Computed values

r2SCAN+rVV10 run on In(101) (I4/mmm)/BaSrTi2O6(110) (I4mm) [perovskite (100)] stack finished: shortest distance across = 2.37 Å, interface dipole = -0.138 eV
r²SCAN run on GaAs(110) with a C49-TiSi2 overlayer finished: interface energy = 1.21 J/m²
r²SCAN run on Y2IrTaO7 (Imma) finished: density = 8.16 g/cm³, energy above competing phases = 93 meV/atom, cohesive energy = 6.86 eV/atom
r²SCAN run on GaN/BLaO3 interface (remark: a learned potential made the glass) finished: insulator density = 4.72 g/cm³, insulator's optical permittivity = 3.30
r2SCAN with HSE06's edges run on La2Th2O7 (R-3m), partner: Al(001) finished: Schottky barrier for electrons against Al(001) by r2SCAN with HSE06's edges = 1.70 eV, Schottky barrier for holes against Al(001) by r2SCAN with HSE06's edges = 3.89 eV
r²SCAN run on ErTaIr6 (P4/mmm) finished: volume = 15 Å³/atom
r2SCAN+rVV10 with HSE06 band edges run on Pmc21 AlGaN2(100) [wurtzite (11-20)] on R-3c Ga2O3(01-12) finished: valence offset (film less substrate) = 1.35 eV, conduction offset (film less substrate) = 1.11 eV
HSE06 + spin-orbit coupling run on Zn0.9375Cd0.0625S0.25Se0.75/In0.25Al0.75P on GaAs0.5P0.5(110) (remark: this method failed a lab check: barrier for electrons) finished: electron barrier from the first layer into the second = -0.0378 eV
HSE06 with r2SCAN's spin-orbit shift run on phosphorene/MoTeS van der Waals heterostructure finished: calculated lower sheet's gap = 1.49 eV, calculated upper sheet's gap = 1.55 eV
r2SCAN+rVV10 run on BaZnF4(010) (Cmc2_1)/PbTiO3(100) (P4mm) stack finished: work of separation = 1.08 J/m², shortest distance across = 2.04 Å, interface dipole = -0.134 eV
r2SCAN+rVV10 with HSE06 band edges run on SnO(001) (P4/nmm) covered by YPd3(100) (Pm-3m) (remark: this method failed a lab check: a barrier's change between two metals on one substrate) finished: electron barrier = 0.0157 eV, hole barrier = 0.227 eV
r²SCAN run on InPt on amorphous Al2O3 (remark: a learned potential made the glass) finished: work function of the parted electrode = 4.14 eV, unrelaxed work of separation = 0.902 J/m²
r2SCAN+rVV10 with HSE06 band edges run on SnSe2(0001) (P-3m1) on top of ScAl3N4(010) (Cm) [wurtzite (11-20)] finished: valence offset (film less substrate) = 0.180 eV, conduction offset (film less substrate) = -3.59 eV
r2SCAN+rVV10 run on MoB2(01-12) (R-3m)/GaN(11-20) (P6_3mc) stack finished: shortest distance across = 1.48 Å, interface dipole = 0.189 eV
r2SCAN+rVV10 with HSE06 band edges run on P63mc InN(11-20) on Fd-3m ZnGa2O4(100) finished: valence offset (film less substrate) = 1.57 eV, conduction offset (film less substrate) = -2.16 eV
HSE06 + spin-orbit coupling run on ZnxCd1−xSe (x = 0.6875)/Zn0.25Mg0.75S0.375Se0.625 heterostructure, pseudomorphic on Zn0.75Cd0.25Se(001) finished: electron barrier from the first layer into the second = 0.620 eV, hole barrier from the first layer into the second = 0.834 eV, calculated first layer's gap = 1.91 eV, calculated second layer's gap = 3.36 eV
r2SCAN+rVV10 with HSE06 band edges run on CaS(100) (Fm-3m) on top of Ca3WO6(001) (P2_1/c) finished: valence offset (film less substrate) = 2.04 eV, conduction offset (film less substrate) = 0.814 eV
r²SCAN run on CdSe(0001) with a Ba overlayer finished: interface energy = -3.88 J/m²
r2SCAN+rVV10 with HSE06 band edges run on Y6WO12(10-11) (R-3) on top of HfSe3(001) (P2_1/m) finished: valence offset (film less substrate) = -1.21 eV, conduction offset (film less substrate) = 2.38 eV
r2SCAN+rVV10 with HSE06 band edges run on WSSe/HfSSe van der Waals heterostructure (remark: this method failed a lab check: barrier for holes) finished: hole barrier from the lower sheet into the upper = -0.944 eV
r2SCAN+rVV10 run on La(0001) (P6_3/mmc)/BAs(111)A (F-43m) stack, lattice match 3 finished: shortest distance across = 2.66 Å, interface dipole = -1.50 eV
vdW-DF-cx run on Mg2ZrN2 (P-3m1) finished: density = 4.09 g/cm³, energy above competing phases = 76 meV/atom, states at Fermi level = 0.25 per eV per atom
r2SCAN+rVV10 with HSE06 band edges run on NdSe2(100) (P2_1/c) on top of PbS(100) (Fm-3m) (remark: 4f levels left out) finished: valence offset (film less substrate) = 0.161 eV, conduction offset (film less substrate) = 0.162 eV
r2SCAN+rVV10 with HSE06 band edges run on AlN(10-10) (P6_3mc) on top of SiO2(10-10) (P3_221), lattice match 2 finished: valence offset (film less substrate) = 1.92 eV, conduction offset (film less substrate) = -0.296 eV
r2SCAN+rVV10 run on Au(110) (Fm-3m)/Ge3N4(10-10) (P31c) stack (remark: this method failed a lab check: work of separation) finished: work of separation = 1.64 J/m²
r2SCAN+rVV10 run on HfS2(0001) (P-3m1)/AgAlS2(101) (I-42d) stack, lattice match 2 finished: work of separation = 0.255 J/m², shortest distance across = 2.59 Å, interface dipole = -0.480 eV
r²SCAN run on LiHo2Pt3 (C2/m) finished: shear modulus = 39 GPa, Young's modulus = 105 GPa
HSE06 + spin-orbit coupling run on InxGa1−xAs (x = 0.4375)/Al0.5Ga0.5As0.6875Sb0.3125 heterostructure, pseudomorphic on GaAs(001) finished: electron barrier from the first layer into the second = 0.657 eV, hole barrier from the first layer into the second = -0.0852 eV, calculated first layer's gap = 0.784 eV, calculated second layer's gap = 1.36 eV
r²SCAN run on Si(110) with a Re overlayer finished: interface energy = 0.939 J/m²
HSE06 with r2SCAN's spin-orbit shift run on BiTeI/PtSe2 van der Waals heterostructure finished: calculated lower sheet's gap = 1.74 eV, calculated upper sheet's gap = 1.17 eV
r²SCAN run on HfO2 with an Y3Au metal gate (remark: a learned potential made the glass; this method failed a lab check: effective work function on HfO₂) finished: effective work function = 3.23 eV
r2SCAN+rVV10 with HSE06 band edges run on ZnSe(110) (F-43m) on top of SrTiO3(110) (Pm-3m) finished: valence offset (film less substrate) = 2.57 eV, conduction offset (film less substrate) = 1.58 eV